1. amorphous form of InGaZnO₄, O atom (bonded to 2 Ga and 1 Zn at 1.85 to 1.95 Å) (the higher in coupling of 2 such), quenched structure 8, no defects: r2SCAN (remark: such values missed their lab check; a learned potential made the glass) C_Q(¹⁷O) 4.85 MHz, asymmetry parameter of the nuclear quadrupole interaction 0.41
2. gas-phase reaction Ru(C2H5)Cp(CO)2 → RuHCp(CO)2 + C2H4: transition-state theory on ωB97M(2)//PBE0-D3(BJ) with Lindemann falloff (remark: the same calculation in ωB97M-V missed its lab check on main-group rates; a bond opens before this saddle, over an unknown barrier) log10(k_max / s⁻¹) at 300 °C in 100 Pa N₂, with k_max an upper bound on the rate constant -5.3
3. amorphous WO₃ with 4.1 OH/nm² (model of the native oxide on W), MoCl5 adsorbed on a full inhibitor layer of bis(dimethylamino)dimethylsilane (bound by SiMe2(NMe2)2 + 2 H* → SiC4H13N* + C2H7N; 2.0 per nm²), lateral cell area: 1.46 nm²: r²SCAN+rVV10 (remark: one patch of a glass that a learned potential made) closest approach of the molecule's Cl to any inhibitor H atom 2.67 angstrom, height of the precursor Mo atom above the topmost heavy atom of the undisturbed layer 1.8 angstrom, net Bader charge of the adsorbed molecule -0.07 e
4. an O vacancy with added N near the interface of amorphous Al2O3 on amorphous In3GaZn2O8, 6.7 Å into the amorphous In3GaZn2O8 from interface 2: TASK (remark: one site in one model; a metastable level in HSE06; the glass itself may hold the carrier; includes a wider rearrangement of the stack; the same calculation in HSE06 missed its lab check) (+3/+2) charge transition level above the a-In₃GaZn₂O₈ VBM 0.53 eV, (+2/+1) charge transition level above the a-In₃GaZn₂O₈ VBM 0.70 eV, (+1/0) charge transition level above the a-In₃GaZn₂O₈ VBM 1.37 eV
5. ZrO₂ with the antipolar Pbca structure, lattice-matched to the polar phase's (111) plane under -1% biaxial strain, in its own preferred orientation by energy: r2SCAN (remark: not checked against measurements) relative energy (polar Pca2_1 film = 0) -13.4 meV per formula unit
6. aqueous cleavage of the Si-N bond of Si(OH)3-NHSiH3 (a cluster model of silicon nitride) by water (helped by acetic acid), 3 extra explicit H2O, [etchant] = 1 M, associative pathway: LC-ωPBE-D3(BJ)/SMD//B3LYP-D4 (remark: this method missed its lab check; ωB97M-V's Si-N barriers are far below those from measured etch rates) Gibbs free energy barrier at 25 °C (largest rise from the reactants or any preceding minimum) 48.2 kJ mol⁻¹, log₁₀(k_TST/s⁻¹) per bond (25 °C, [etchant] = 1 M) 4.3
7. bare monoclinic HfO2(-111), C atom (bonded to 3 H and N; one of 4 alike) of intact adsorbed SiMe2(NMe2)2, coverage 0.76 per nm²: r²SCAN ΔSCF on r²SCAN+rVV10 geometries (remark: not checked against measurements; at best metastable, as a reacted form is lower) C 1s CLS (ref.: C bonded to 3 H and 1 N in BDMADMS gas) 0.06 eV, initial-state contribution to ΔE_B(C 1s), referenced to the C site with one N and 3 H neighbors in Si(CH3)2[N(CH3)2]2(g) 1.17 eV, ΔE_final(C 1s) (screening part of the BE shift, vs C bonded to 3 H and N in gas-phase SiMe2(NMe2)2) -1.11 eV
8. clean TiN(100), reaction WCl5 → WCl4* + Cl*, 1.16 nm² supercell, gas pressure 10 Pa: transition-state theory on r²SCAN+rVV10 (remark: this method missed its lab check on sticking probabilities) Arrhenius activation energy for reaction from the adsorbed state (250 °C) 0.93 eV, log10 of the prefactor of the reaction from the adsorbed state in s⁻¹ at 250 °C 12.8, log10 k_fwd (k_fwd in s⁻¹, adsorbed reactant) at 250 °C 3.8, log10 k_r (reverse reaction, k_r in s⁻¹) at 250 °C 2.7, log10 of forward reaction events per site per second at 250 °C, disregarding the reverse reaction 3.6